Computed values

NbCl$_5$ adsorption complex on clean Rh(111), coverage 1.01 per nm², reacted: split into NbCl4 (on Rh) and Cl (on Rh), 1 Nb-Cl bond opened; vdW-DF2 (remark: the same calculation in r2SCAN+rVV10 missed its lab check; other products may be lower); reactive adsorption energy relative to the gas-phase molecule (negative = exothermic) -2.43 eV
SiH(NMe2)3 adsorbed on bare Ir(111), coverage 0.98 per nm², reacted: split into SiC6H18N3 (on Ir) and H (on Ir), 1 Si-H bond opened; rev-vdW-DF2 (remark: the same calculation in r2SCAN+rVV10 missed its lab check; other products may be lower); reactive adsorption energy relative to the gas-phase molecule (negative = exothermic) -3.12 eV
AlMe2Cl adsorbed on fluorinated wurtzite ZnO(0001), with 5.6 bridging F per nm², coverage 0.92 per nm², reacted: split into AlC2H6 (on F and Zn) and Cl (on Zn), 1 Al-Cl bond opened; RPBE-D3//r2SCAN+rVV10 (remark: not checked against measurements; the slab has an unscreened polarization field; counts from the monomer, though the vapour can be largely dimers; other products may be lower); reactive adsorption energy relative to the gas-phase molecule (negative = exothermic) -3.08 eV
HF/GaN(0001) with NH$_2$ and NH$_3$ on the top-layer Ga atoms in a 3:1 ratio, coverage 0.95 per nm², reacted: split into F (on Ga) and H (on N), 1 F-H bond opened; rev-vdW-DF2//r2SCAN+rVV10 (remark: not checked against measurements; the slab has an unscreened polarization field; other products may be lower); reactive adsorption energy relative to the gas-phase molecule (negative = exothermic) -1.36 eV
TiCl$_4$ on GaAs(110) where each outermost Ga holds one OH and each outermost As holds one H, coverage 0.74 per nm², reacted: split into TiOCl3 (with O from the surface, unbound) and Cl (on Ga), 1 Ti-Cl bond opened; rev-vdW-DF2//r2SCAN+rVV10 (remark: not checked against measurements; the surface is metastable, as it has a lower form; other products may be lower); reactive adsorption energy relative to the gas-phase molecule (negative = exothermic) -1.69 eV
Hf(NEtMe)4 adsorbed on amorphous InGaZnO4 with 6.9 OH per nm², coverage 0.43 per nm², reacted: HfC12H33N4 (with H from the surface, on Ga and O); rev-vdW-DF2//r2SCAN+rVV10 (remark: not checked against measurements; one small patch, and a learned potential made the glass; the surface is metastable, as it has a lower form; other products may be lower); reactive adsorption energy relative to the gas-phase molecule (negative = exothermic) -3.26 eV
H2 adsorbed on bare β-Ga2O3(010), coverage 0.73 per nm², reacted: split into H (on Ga) and H (on O), 1 H-H bond opened; RPBE-D3//r2SCAN+rVV10 (remark: the surface is metastable, as it has a lower form; other products may be lower); reactive adsorption energy relative to the gas-phase molecule (negative = exothermic) -0.83 eV
N$_2$O adsorbate on a clean InP(110) substrate, coverage 0.68 per nm², reacted: split into N2 (unbound) and O (on P), 1 N-O bond opened; HSE06-D3//r2SCAN+rVV10 (remark: the same calculation in r2SCAN+rVV10 missed its lab check; other products may be lower); reactive adsorption energy relative to the gas-phase molecule (negative = exothermic) -2.39 eV
HBr adsorbate on an a-Si$_2$N$_2$O slab (areal densities in nm⁻²: NH$_2$ = 1.7, OH = 3.4, NH = 3.4), coverage 0.85 per nm², reacted: split into Br (unbound) and H (on N), 1 Br-H bond opened; rev-vdW-DF2//r2SCAN+rVV10 (remark: not checked against measurements; one small patch, and a learned potential made the glass; the surface is metastable, as it has a lower form; other products may be lower); reactive adsorption energy relative to the gas-phase molecule (negative = exothermic) -1.12 eV
SiMe3Cl adsorbed on bare α-MoO3(010), coverage 0.77 per nm², reacted: split into SiC2H6Cl (on O) and CH3O (with O from the surface, unbound), 1 Si-C bond opened; RPBE-D3//r2SCAN+rVV10 (remark: not checked against measurements; other products may be lower); reactive adsorption energy relative to the gas-phase molecule (negative = exothermic) -0.07 eV
W(CO)$_6$ adsorption complex on clean Ru(0001), coverage 0.99 per nm², reacted: split into WC5O5 (on Ru) and CO (on Ru), 1 W-C bond opened; r2SCAN+rVV10 (remark: this method missed its lab check; other products may be lower); reactive adsorption energy relative to the gas-phase molecule (negative = exothermic) -4.45 eV
ClF3 adsorbed on hydroxylated monoclinic HfO2(-111), with 2.3 terminal OH and 2.3 bridging OH per nm², coverage 0.76 per nm², reacted: split into F2Cl (on Hf) and F (on Hf), 1 Cl-F bond opened; ωB97M-V//r2SCAN+rVV10 (remark: not checked against measurements; other products may be lower); reactive adsorption energy relative to the gas-phase molecule (negative = exothermic) -3.51 eV